Computed values

At the MACE-MPA-0 (machine-learned potential) level, monoclinic C₈N₄H₂₄BrCl in P2₁ shows a G_Hill of 3.04 GPa, a Hill Young's modulus EH of 8.26 GPa, a frequency of the highest optical mode at Γ in the computed cell of 3241 1/cm, a VRH Poisson's ratio of 0.359, a longitudinal sound velocity vl (polycrystalline) of 3.336 km/s and a speed of sound (shear waves, polycrystal) of 1.563 km/s.
At the HSE06 level, the (010) surface plane of orthorhombic Sr₂Cu in Pnma (t_film = 8.6 Å) shows a DOS within ~0.2 eV of EF of 0.733 states/eV per atom.
At the HSE06 level, a H atom occupying an O lattice site (next to 2 Si) in hexagonal Bi₂Si₃O₉ in P6₃/m (substituted fraction x = 1/18) shows a calculated largest Eg near the Fermi energy of 3.944 eV and a calculated electronic gap between occupied and empty levels of 0.000 eV.
At the PBEsol level, Ti2Pd2In in P4/mbm shows an average volume per atom of 16.6 A^3/atom.
According to HSE06, a neutral C vacancy (site 2 of 3) in monoclinic V₆C₅ in C2/m (calculated in a cell of 33 atoms) has a DOS within ~0.4 eV of EF of 0.385 states/eV per atom.
According to r2SCAN, neutral antisite Te on the Hg sublattice (site 2 of 5) in monoclinic CdHg₅STe₅ in Cm (vs. pure elements, 36 atoms/cell) has an E_form of 1.59 eV.
According to LDA, an ultrathin sheet of trigonal InGaSSe in P3m1 (number of layers: 2) has an IP of 6.04 eV.
At the N12 level, tetragonal Mg₄ZnSn₃ in P4/mmm shows a DOS within ~0.2 eV of EF of 0.417 states/eV per atom.
At the MACE-MPA-0 (machine-learned potential) level, a Zn atom occupying a Ga lattice site in tetragonal ScAg₂GaS₄ in I4̄ (substituted fraction x = 1/5) shows a substitutional energy of 0.46 eV.
At the r2SCAN+D4 level, the (100) surface plane of orthorhombic Cd₂ZnS₂Te in Imm2 (t_film = 6.2 Å) (remark: doubtful: the cells may differ in a second way, such as a distortion that only some of them made, so their differences needn't come from the stated change) shows a calculated band gap of 1.90 eV.
According to PBEsol, triclinic Pt₇Ni₄ in P1̄ has a longitudinal sound velocity vl (polycrystalline) of 4.577 km/s, a speed of sound (shear waves, polycrystal) of 2.215 km/s and a Debye characteristic temperature from elastic data of 310.9 K.
At the PET-MAD-S 1.6 (machine-learned potential) level, rhombohedral Pb₃CdS₂Se₂ in R3̄m shows an average volume per atom of 26.3 A^3/atom.
At the PBEsol level, Re substituting for Sn in L12 Ni3Sn in Pm-3m (1 in 8) shows a DOS within ~0.4 eV of EF of 0.668 states/eV per atom.
At the MACE-MPA-0 (machine-learned potential) level, the (110) surface plane of monoclinic KAlTi₂O₆ in C2/c (t_film = 13.5 Å) shows a surface energy σ of 0.52 J m⁻².
According to PET-OMat-S (machine-learned potential), a neutral P interstitial in CaTiP2O8 in C2/m (36-atom cell, from the pure elements) has an E_form of 3.30 eV.
According to PBEsol, a Bi atom occupying a Sb lattice site in trigonal CsRbCd₂Sb₂ in P3̄m1 (substituted fraction x = 1/8) has a substitutional energy of 0.27 eV.
According to PBEsol, the (100) surface plane of tetragonal La₂Fe₂O₃S₂ in I4/mmm (t_film = 7.9 Å) has an electron work function of 3.49 eV.
According to r2SCAN, LaY2BiTe2 in C2/m has an average volume per atom of 31.8 A^3/atom.
At the r2SCAN level, TiWRu3Co2Ni in I212121 shows a mass density of 11.57 g cm⁻³, a nearest-neighbor distance averaged over all atoms of 2.566 Å, a length of lattice vector a of 5.250 Å, a b-axis length of 5.251 Å, a c lattice constant of 14.81 Å and an average distance d_avg from Co to the 12 nearest atoms of 2.604 Å.
At the HSE06 level, a neutral Ga vacancy (next to 4 Al and 8 Ga) in tetragonal Ga₆AlSn in P4/mmm (calculated in a cell of 32 atoms) (remark: doubtful) shows a DOS within ~0.4 eV of EF of 0.425 states/eV per atom.
At the PBEsol level, the (010) surface of Ga2SSe2 in Cm (5.6 Å film) shows a surface energy σ of 0.47 J m⁻².
According to r2SCAN+rVV10, Al substituting for Co in Sc2CoGa in P4/mmm (1 in 8) has a DOS within ~0.4 eV of EF of 0.418 states/eV per atom, a spin polarization ratio near the Fermi energy of 20.29 %, a cell spin magnetic moment of 5.962 μB and a maximum site-projected spin moment of 1.562 μB.
According to HSE06, the (101) surface plane of tetragonal BaMgAsH in P4/nmm (t_film = 11.9 Å) has a surface energy σ of 0.67 J m⁻².
At the LDA level, an In atom occupying a Pb lattice site in triclinic SbPbF₇ in P1̄ (substituted fraction x = 1/4) (remark: doubtful: it includes the strain energy of another functional's geometry) shows a substitutional energy of 1.49 eV.